Calculated properties

rhombohedral Li2NbAsO6 (R-3)
functional: DFT (PBE)
wavenumber of the lowest-lying optical phonon at the Brillouin zone centre (negative if imaginary): 53.01 cm⁻¹

trigonal ordered Sc0.25Ga0.25Al0.5N (P3m1)
functional: MACE-MPA-0 (machine-learned potential)
wavenumber of the lowest-lying optical phonon at the Brillouin zone centre (negative if imaginary): 89.88 cm⁻¹

trigonal Cd2AsCl (P3m1), +1% strain applied along the [0001] axis
functional: DFT (PBEsol)
wavenumber of the lowest-lying optical phonon at the Brillouin zone centre (negative if imaginary): 30.42 cm⁻¹

lithium niobite (LiNbO2), +1% (0001) biaxial strain
functional: WC
wavenumber of the lowest-lying optical phonon at the Brillouin zone centre (negative if imaginary): 65.08 cm⁻¹

tetragonal SiZrO4 (I-4m2), -3.6% biaxial (001) strain at constant perpendicular cell length
functional: DFT (PBE)
wavenumber of the lowest-lying optical phonon at the Brillouin zone centre (negative if imaginary): 161.7 cm⁻¹

KBe2BO3F2 (R32), at 5 GPa
functional: DFT (PBEsol)
wavenumber of the lowest-lying optical phonon at the Brillouin zone centre (negative if imaginary): 111.9 cm⁻¹
mean high-frequency relative permittivity: 2.456
polarization-averaged long-wavelength refractive index: 1.567
signed birefringence (nε − nω): -0.082
observed: KBe2BO3F2 (R32) at ambient pressure: refractive index = 1.487 (at 400 nm, in the basal plane), size of the birefringence = 0.08 (single crystal, at 200 nm)

sphalerite zinc selenide, +3% biaxial (001) strain at constant perpendicular cell length
functional: MACE-MPA-0 (machine-learned potential)
wavenumber of the lowest-lying optical phonon at the Brillouin zone centre (negative if imaginary): 169.5 cm⁻¹

rhombohedral ScZnAlO4 (R3m), -3% (0001) biaxial strain
functional: rigid-ion Morse (force field)
wavenumber of the lowest-lying optical phonon at the Brillouin zone centre (negative if imaginary): 119.8 cm⁻¹

monoclinic Sc5InN6 (P2/m)
functional: MACE-MPA-0 (machine-learned potential)
wavenumber of the lowest-lying optical phonon at the Brillouin zone centre (negative if imaginary): 121.5 cm⁻¹

3R-molybdenum disulfide (R3m), +3.6% strain applied along the [11-20] axis
functional: PET-OMat-S+D3(BJ) (machine-learned potential)
wavenumber of the lowest-lying optical phonon at the Brillouin zone centre (negative if imaginary): 278.1 cm⁻¹

SrMg2N2 (P4mm)
functional: DFT (PBEsol)
wavenumber of the lowest-lying optical phonon at the Brillouin zone centre (negative if imaginary): 58.69 cm⁻¹
mean high-frequency relative permittivity: 5.727
polarization-averaged long-wavelength refractive index: 2.393

tetragonal Zr2CB (P4/mmm)
functional: DFT (PBEsol)
wavenumber of the lowest-lying optical phonon at the Brillouin zone centre (negative if imaginary): 193.0 cm⁻¹

trigonal InGaAlSb3 (P3m1)
functional: DFT (PBEsol)
wavenumber of the lowest-lying optical phonon at the Brillouin zone centre (negative if imaginary): 32.61 cm⁻¹

ScRh6C2Te2 (Pm)
functional: PET-OMAD-S (machine-learned potential)
wavenumber of the lowest-lying optical phonon at the Brillouin zone centre (negative if imaginary): 58.37 cm⁻¹

orthorhombic CSi7 (Pmm2)
functional: DFT (PBE)
wavenumber of the lowest-lying optical phonon at the Brillouin zone centre (negative if imaginary): 125.9 cm⁻¹

orthorhombic ordered Cd0.75Mg0.25S0.5Se0.5 (Cmm2)
functional: DFT (PBEsol)
wavenumber of the lowest-lying optical phonon at the Brillouin zone centre (negative if imaginary): 45.05 cm⁻¹